Computed values

- NdBi2O4Br (space group P4/mmm): GGA-PBE (remark: doubtful) average DOS within approximately ±0.2 eV of the Fermi level 0.125 states/eV per atom, spin polarisation in the vicinity of the Fermi level 83.51 %
- Ba<sub>2</sub>RuVO<sub>6</sub> (space group P4/mmm, tetragonal): vdW-DF-cx average DOS within approximately ±0.2 eV of the Fermi level 0.379 states/eV per atom, largest local magnetic moment (spin contribution) 0.857 μB
- WN (space group P6<sub>3</sub>/mmc), -4.5% biaxial strain in the (0001) plane, other dimensions held: GGA-PBEsol average DOS within approximately ±0.2 eV of the Fermi level 0.304 states/eV per atom, elastic strain energy 137.6 meV/atom, average in-plane normal stress (+ tensile, − compressive) -54.71 GPa
- Pt3PdGeSi3 (space group Pm), -1.5% biaxial strain in the (100) plane, other dimensions held: TPSS average DOS within approximately ±0.2 eV of the Fermi level 0.242 states/eV per atom
- WVN<sub>2</sub>Se<sub>2</sub> (space group P4/mmm), +3% biaxial strain in the (001) plane, other dimensions held: GGA-PBE (remark: doubtful: the average over energy may be far from the value at the Fermi level itself, and can even change the other way) average DOS within approximately ±0.2 eV of the Fermi level 0.585 states/eV per atom, spin polarisation in the vicinity of the Fermi level 16.64 %
- CuCl<sub>2</sub> (space group P4/mmm): PBE+D3(BJ) (remark: doubtful) average DOS within approximately ±0.2 eV of the Fermi level 0.561 states/eV per atom
- NbHf<sub>2</sub>N<sub>3</sub> (space group I4/mmm), +2.4% uniaxial strain along [001], other dimensions held: r²SCAN average DOS within approximately ±0.2 eV of the Fermi level 0.291 states/eV per atom, elastic strain energy 10.23 meV/atom, σ<sub>uniaxial</sub> (tensile > 0) 11.99 GPa
- OsBC (space group P-6m2): RPBE average DOS within approximately ±0.2 eV of the Fermi level 0.668 states/eV per atom, average Fermi velocity 5.323 10⁵ m/s
- Ru<sub>2</sub>LuSi<sub>2</sub> (space group I4/mmm): DFT-LDA average DOS within approximately ±0.2 eV of the Fermi level 0.506 states/eV per atom
- ZrCu (space group R-3m): GGA-PBE average DOS within approximately ±0.2 eV of the Fermi level 1.187 states/eV per atom, average Fermi velocity 3.564 10⁵ m/s, E − E(Cm) 307.8 meV/atom
- Sn<sub>2</sub>CoMn (space group Fm-3m), -1.6% biaxial strain in the (111) plane: LAK (remark: not the ground state) average DOS within approximately ±0.2 eV of the Fermi level 0.781 states/eV per atom, average Fermi velocity 3.715 10⁵ m/s, spin polarisation in the vicinity of the Fermi level -49.76 %, largest local magnetic moment (spin contribution) 3.588 μB
- MnCrP8 (space group C2): GGA-PBEsol average DOS within approximately ±0.2 eV of the Fermi level 0.296 states/eV per atom, spin polarisation in the vicinity of the Fermi level 50.46 %, largest local magnetic moment (spin contribution) 0.873 μB
- Sc3LaN (space group Pm-3m): RPBE average DOS within approximately ±0.2 eV of the Fermi level 1.480 states/eV per atom
- SnTaCa<sub>2</sub>O<sub>6</sub> (space group P4/mmm), at 2.5 GPa: DFT-LDA average DOS within approximately ±0.2 eV of the Fermi level 0.406 states/eV per atom
- SnCuCaO<sub>4</sub> (space group I4mm): r²SCAN (remark: doubtful) average DOS within approximately ±0.2 eV of the Fermi level 0.098 states/eV per atom
- TiSSe, freestanding sheet, on the lattice of MoSSe: GGA-PBEsol average DOS within approximately ±0.2 eV of the Fermi level 0.449 states/eV per atom
- GaB<sub>3</sub>N<sub>3</sub>Sb (space group Pmm2): r2SCAN+D3(BJ) average DOS within approximately ±0.2 eV of the Fermi level 0.099 states/eV per atom
- Sn<sub>4</sub>As<sub>3</sub> (space group R-3m), +2.4% uniaxial strain along [1-100]: GGA-PBEsol (remark: doubtful) average DOS within approximately ±0.2 eV of the Fermi level 0.365 states/eV per atom
- NbReSe4 (space group P-6m2): DFT-LDA average DOS within approximately ±0.2 eV of the Fermi level 0.754 states/eV per atom
- alpha-Ti (space group P63/mmc), -0.8% biaxial strain in the (0001) plane: r²SCAN average DOS within approximately ±0.2 eV of the Fermi level 0.895 states/eV per atom, average Fermi velocity 3.145 10⁵ m/s, elastic strain energy 1.616 meV/atom, average in-plane normal stress (+ tensile, − compressive) -1.833 GPa
- Ni<sub>3</sub>PtGeSi<sub>3</sub> (space group Pm), +3% uniaxial strain along [100]: r²SCAN average DOS within approximately ±0.2 eV of the Fermi level 0.306 states/eV per atom, elastic strain energy 5.560 meV/atom, σ<sub>uniaxial</sub> (tensile > 0) 4.092 GPa
- CaPd2Si2 (space group I4/mmm): LAK average DOS within approximately ±0.2 eV of the Fermi level 0.512 states/eV per atom
- CdLaLi<sub>2</sub> (space group Fm-3m): r²SCAN average DOS within approximately ±0.2 eV of the Fermi level 1.047 states/eV per atom, average Fermi velocity 2.941 10⁵ m/s
- Ag<sub>2</sub>Se (space group Cmce), on the lattice of Ag2Te: r²SCAN average DOS within approximately ±0.2 eV of the Fermi level 0.035 states/eV per atom